Task: estimate the rev-vdW-DF2 result for Re-for-W substitution in a suspended 2H Janus WSSe monolayer (remark: not checked against measurements).
Answer: formation energy when neutral (from hcp Re and bcc W) 1.70 eV

Q: What does LC-ωPBE give for a dangling bond on Si back-bonded to one Ge, one O and one Si near the interface between SiO2 and Si0.5Ge0.5(001) strained to the Si lattice (0.7 Å into the Si0.5Ge0.5 from interface 2, total charge 0, reaction: Si• + H2 → Si-H + H) (remark: one path at one site in one model; the released atom ends up bonded, not free; the same calculation in HSE06 missed its lab check)?
A: The energy of the initial state relative to the neutral dangling bond alone and H2 in the gas is 0.57 eV, the energy of the transition state relative to the neutral dangling bond alone and H2 in the gas is 1.33 eV and the reaction energy from separated reactants to separated products is 1.10 eV.

Q: What does PBE0-D3(BJ)//ωB97X-D3(BJ) give for the gas-phase dissociative electron attachment e⁻ + Ti(CH2SiMe3)Cl3 → Ti(CH2SiMe3)Cl2⁻ + Cl (remark: not checked against measurements)?
A: The thermochemical threshold energy at 0 K is 2.53 eV.

Task: estimate the RPBE on rescaled r²SCAN geometries result for the Ti-O pair (Ti on Ir's site and O off-centre on a vacant Ir site) in Ir [Fm-3m] (108-site supercell) (remark: the same calculation in r2SCAN missed its lab check on indium's pairs in Cu and Ag; may include binding to the vacancy beside O; the interaction reaches far, so further shells and periodic images may matter).
Answer: binding energy (of the most stable configuration found, positive if they attract) 0.778 eV

Q: What does transition-state theory on rev-vdW-DF2//r²SCAN+rVV10 (no better than guessing on published processes) give for the initial uptake of Mo(CO)6 after the inhibitor ethanol (100 Pa; a full layer wherever it stays) on bare Mo(110) vs. amorphous Si3N4 (4.3 nm⁻² NH2, 4.3 nm⁻² NH) (precursor pressure of 10 Pa) (remark: this method missed its lab check on sticking probabilities; first steps on ideal surfaces, not a film's selectivity; one patch of a glass that a learned potential made; the slab has a lower form; this approach missed its lab check on selectivity; uptake on Mo(110) is rough; uptake on Si3N4 is rough)?
A: The log10 of the uptake rate on Mo(110) over that on Si3N4 (150 °C) is -14.7, the log10 of the uptake rate on Mo(110) over that on Si3N4 (250 °C) is -12.4 and the log10 of the uptake rate on Mo(110) over that on Si3N4 (350 °C) is -10.9.

Q: What does hybrid DFT (HSE06) give for diffusion of interstitial Ge in wurtzite gallium(III) nitride [P63mc] (path: the lowest for long-range travel within one plane, charge +2) (remark: not checked against measurements)?
A: The migration barrier is 0.83 eV.

Task: estimate the DFT (LDA) result for TiO2 in the anatase structure ((112)-oriented film under -3% biaxial strain, space group C2/c, axes of the ideal anatase cell with a ≤ b, single domain, 0 K, constant strain) (remark: the same calculation in r2SCAN+rVV10 missed its lab check).
Answer: permittivity between fields of ±1 MV/cm (normal to the film) 54.1, polarization induced by 1 MV/cm (normal to the film) 4.70 μC/cm² and energy density stored at 1 MV/cm (normal to the film) 2.34 J/cm³

Task: estimate the rev-vdW-DF2 result for the loss of one Cl atom from adsorbed AlHCl2 to the Cu(111) surface, leaving AlHCl* and Cl* (remark: this method missed its lab check).
Answer: activation barrier from the adsorbed reactant 0.34 eV and energy of the transition state relative to the gas-phase reactant -1.09 eV

Q: What does RPBE//rev-vdW-DF2 give for the reaction Mo(EtCp)* → Mo(cyclo[C(CHCH3)CHCHCHCH])* + H* on Mo(110)?
A: The activation barrier from the adsorbed reactant is 0.36 eV.

Q: What does ωB97M-V/SMD//B3LYP-D4 with 12 explicit outer waters give for C3H4N2 binding to [Cu(H2O)6]²⁺ in water (giving [Cu(C3H4N2)(H2O)5]²⁺ + H2O) (ligand, in any protonation state: pyrazole) (remark: this method missed its lab check; the method's mean absolute error on like measurements is 1.8 log units)?
A: The log10 of the binding constant at 25 °C is 4.4 and the standard Gibbs energy of reaction at 25 °C is -25.0 kJ/mol.

Q: What does binary-encounter-Bethe (BEB) theory on Hartree-Fock orbitals with an ωB97M-V threshold give for gaseous TiCl(NH3) (name: amminechlorotitanium) (remark: not checked against measurements; Hartree-Fock's electronic state may differ from DFT's; a ground state's spin is unsure)?
A: The total electron-impact ionization cross section at 8 eV is 0.621 Å², the total electron-impact ionization cross section at 10 eV is 1.18 Å², the total electron-impact ionization cross section at 12 eV is 2.10 Å², the total electron-impact ionization cross section at 15 eV is 3.76 Å², the total electron-impact ionization cross section at 20 eV is 5.95 Å² and the total electron-impact ionization cross section at 30 eV is 8.74 Å².

Q: What does DFT (r2SCAN) give for As-doped 4H-SiC (P6₃mc, 1.3×10²¹ cm⁻³, 2.78% of Si sites substituted) (neutral impurity under periodic boundary conditions, cubic-like (k) site surrounded by 4 C, site-symmetry group 3m, cell held at the undoped r2SCAN lattice, without spin-orbit coupling) (remark: the same calculation in HSE06 missed its lab check; another form is close in energy, and other methods may prefer it)?
A: The calculated change in the band gap (undoped host with as many electrons in jellium) is -0.012 eV, the optical effective mass (undoped host with as many electrons in jellium) is 0.443 m_e and the unscreened plasma energy (undoped host with as many electrons in jellium) is 2.05 eV.

Q: What does optB88-vdW//rev-vdW-DF2 give for the reaction Mo(CH3C(CH2)(CH3)N)((CH3)3CN)(N(CH3)2)2* → Mo((CH3)3CN)(N(CH3)2)2* + CH3C(CH2)(CH3)N* on Si-terminated Mo3Si(110) (remark: the same calculation in rev-vdW-DF2 missed its lab check)?
A: The activation barrier from the adsorbed reactant is 1.32 eV.

Q: What does PBE0-D3(BJ)//ωB97X-D3(BJ) give for the gas-phase ion-pair formation e⁻ + nPrNH2 → CH3CH2CH2NH⁺ (rearranged) + H⁻ + e⁻ (parent molecule: propylamine) (remark: not checked against measurements)?
A: The thermochemical threshold energy at 0 K is 8.71 eV.

Q: What does LAK on r²SCAN geometries give for GaN (P63mc) with Se on 1.39% of the N sites (6.1×10²⁰ cm⁻³) (periodic array of neutral dopants, at the undoped r2SCAN lattice, no spin-orbit coupling) (remark: not checked against measurements)?
A: The dopant scattering potential for electrons (rms matrix element times cell volume, between states 0.40 Å⁻¹ apart and 0.65 eV from the band edge) is 85 eV Å³.

Task: estimate the scalar-relativistic LDA result for an isolated pair of neutral Ne and Rb atoms (lowest electronic state found, relative to the separate atoms) (remark: not checked against measurements).
Answer: interaction energy (0.2 Å apart) 7126.9 eV, interaction energy (0.25 Å apart) 4498.6 eV, interaction energy (0.3 Å apart) 2953.2 eV, interaction energy (0.35 Å apart) 2010.4 eV, interaction energy (0.4 Å apart) 1418.1 eV and interaction energy (0.45 Å apart) 1034.5 eV

Q: What does a collision-limit estimate on ωB97M(2)//PBE0-D3(BJ) give for the gas-phase reaction SeMe(OMe) → SeMe + OMe (remark: not checked against measurements)?
A: The log10 of an upper bound on the high-pressure rate constant in s⁻¹ (200 °C) is -7.2, the log10 of an upper bound on the high-pressure rate constant in s⁻¹ (300 °C) is -2.8 and the log10 of an upper bound on the high-pressure rate constant in s⁻¹ (400 °C) is 0.2.

Task: estimate the rev-vdW-DF2//r²SCAN+rVV10 result for the reaction N-H* + Si2Cl6 → N-Si(SiCl3)Cl2* + HCl on amorphous Si3N4 with surface densities of 4.3 NH2 and 4.3 NH per nm² (1.16 nm² surface unit cell) (remark: r2SCAN+rVV10 missed its lab check on barriers; includes a surface proton's move; its edge-sharing tetrahedra may be unusually reactive; one patch of a glass that a learned potential made; the slab has a lower form).
Answer: activation barrier (from the adsorbed state) 0.70 eV

Task: estimate the HISS result for the N dopant at the O site of amorphous In-Zn-O with cation ratio In:Zn = 1:2 (O site originally coordinated by Zn (1.88 Å) and two In (2.03 and 2.05 Å)) (remark: a learned potential made the glass; not checked against measurements, and a related check on crystals missed; one site in one model).
Answer: transition level below conduction band (+1/-1) 1.06 eV and transition level above valence band (+1/-1) 1.85 eV

Q: What does LAK + Boltzmann transport with a constant mean free path give for orthorhombic Ga1 Pd1 Y1 [Pnma] (DFT-r2SCAN optimised structure, b0 < a0 < c0) (remark: the same calculation in r2SCAN missed its lab check)?
A: The apparent carrier density from the size of the mean Hall coefficient at 295 K is 3.45 ×10²² cm⁻³ and the Hall mobility at 295 K per nm of mean free path is 1.12 cm²/(V s).

Task: estimate the B3LYP-D4/C-PCM result for the second reaction intermediate of Si-O bond breaking in the wet etching of SiO2 by aqueous H2F3⁻ (cluster model Si(OSiH3)2(OH)-OSiH3) (3 further explicit waters, etchant at 1 mol/L, associative path; at this point: adduct).
Answer: Si-O distance (bond to the leaving group) 1.904 Å, Si-F distance (new bond) 1.704 Å and angle between the new bond and the bond to the leaving group 178 degrees

Q: What does HSE06 ΔSCF on r²SCAN+rVV10 geometries give for a surface O atom (bonded to Si, and to B of the adsorbate; 0.3 Å below the adsorbate-free surface's top heavy atom) beside the adsorbed product of the step B-O-H* + HfCl4 → B-O-HfCl3* + HCl (earlier: BCl3 binds at O-H and loses Cl as HCl, then H2O replaces the grafted group's Cl with OH, releasing HCl (twice)) on (101) surface of α-cristobalite SiO2 with a single-silanol density of 4.9 nm⁻² (at a coverage of 0.61/nm²) (remark: its lab check passed, but had no case like this; the product may have lower forms)?
A: The core-level O 1s binding energy (from the vacuum level of the adsorbate-free surface, calibrated to one measured line) is 538.42 eV and the core-level O 1s binding-energy shift (relative to the substrate's own line) is 0.47 eV.

Q: What does r²SCAN + Landauer transport give for two CsCl-type NiAl(110) electrodes joined by 12.1 C atoms per nm² (listed in order from bottom to top, close-packed rows aligned in plane) (remark: this method missed its lab check on sharp joins of pure metals; an idealized interface)?
A: The specific resistance is 1.38 fΩ m², the mean electron reflection probability is 58.7 % and the Landauer conductance per area is 0.4241 ×10¹⁵ S/m².

Task: estimate the rev-vdW-DF2 result for the decomposition Rh(CH2CHCH2)3* → Rh(CH2CHCH2)2(CH2CCH2)* + H* over MnP-structured RhSi (011), Si termination, axes b < a < c (remark: this method missed its lab check).
Answer: activation barrier from the adsorbed reactant 0.85 eV and energy of the transition state relative to the gas-phase reactant -0.43 eV

Q: What does TASK give for cubic In1 Li2 Pt1 [F-43m] (remark: not checked against measurements)?
A: The product ρλ of resistivity and mean free path (constant mean free path) is 9.61 ×10⁻¹⁶ Ω m².

Task: estimate the DFT (PBEsol) result for monoclinic (P21/c) ZrO2 with Ga on 6.25% of the cation sites, Sc on 6.25% of the cation sites and compensating vacancies on 3.12% of the O sites (stress-free, one quasi-random Zr28Ga2Sc2O62 cell) (remark: not checked against measurements).
Answer: shortest edge of the pseudocubic cell 5.139 Å, middle edge of the pseudocubic cell 5.175 Å and longest edge of the pseudocubic cell 5.281 Å

Task: estimate the RPBE//rev-vdW-DF2 result for an adsorbed C6H6 layer on Si-terminated h-MoSi2(10-11) (1.07 nm² surface supercell) (remark: not checked against measurements; a forced packing, past saturation).
Answer: mean adsorption energy per adsorbate (negative if bound) (2.8 per nm²) 1.44 eV

Task: estimate the transition-state theory on optB88-vdW//r²SCAN+rVV10 (no better than guessing on published processes) result for the initial uptake of MoCl5 with no inhibitor on pair of bare Pt(111) and, as its reference, amorphous SiO2 with 4.1 OH/nm² (precursor pressure of 10 Pa) (remark: r2SCAN+rVV10 missed its lab check on sticking probabilities; first steps on ideal surfaces, not a film's selectivity; one patch of a glass that a learned potential made; the limits are for a further step that takes 1 s or no time; the slab has a lower form; this approach missed its lab check on selectivity; uptake on Pt(111) may be too high; uptake on SiO2 may be too low).
Answer: lower limit of log10 of the uptake rate on Pt(111) over that on SiO2 (550 °C) -2.0 and upper limit of log10 of the uptake rate on Pt(111) over that on SiO2 (550 °C) 1.0

Q: What does r²SCAN-D4/SMD//B3LYP-D4 with no outer waters give for the reaction of [In(H2O)6]³⁺ with C3H6NO2⁻ in water to give [In(C3H7NO2)(OH)(H2O)4]²⁺ and H2O (ligand, in any protonation state: β-alaninate) (remark: the same calculation in ωB97M-V/SMD missed its lab check; the method's mean absolute error on like measurements is 8.8 log units)?
A: The log10 of the binding constant at 25 °C is 21.3.

Task: estimate the rev-vdW-DF2//r²SCAN+rVV10 result for the reaction O-H* + Hf(NMe2)4 → O-Hf(NMe2)3* + HNMe2 (Hf(NMe2)4 = tetrakis(dimethylamido)hafnium) at a full inhibitor layer of benzenethiol (bound by PhSH + OH* → C6H5S* + H2O; 4.2 per nm²) on a-HfO2 slab with 6.7 surface OH per nm² (1.19 nm² surface unit cell) (remark: not checked against measurements; a surface atom is drawn up, over an unknown barrier; one patch of a glass that a learned potential made).
Answer: reaction energy (from the separated reactants to the adsorbed products) 1.64 eV

Q: What does PBE0-D3(BJ)//ωB97X-D3(BJ) give for the gas-phase electron-impact dissociative ionization Ru(C2H4)(CO)3 + e⁻ → C2H4⁺ + Ru(CO)3 + 2e⁻ (remark: not checked against measurements)?
A: The thermochemical threshold energy at 0 K is 11.78 eV.

Q: What does HSE06 on r²SCAN+rVV10 geometries give for m-phase ZrO2 (P21/c) with a cerium content of 6.25% of all cations (lattice-matched to the polar phase's (001) plane under 0% biaxial strain, own minimum-energy orientation, cation disorder from a single Zr30Ce2O64 SQS) (remark: not checked against measurements)?
A: The energy relative to the polar Pca21 film is -40.9 meV per formula unit.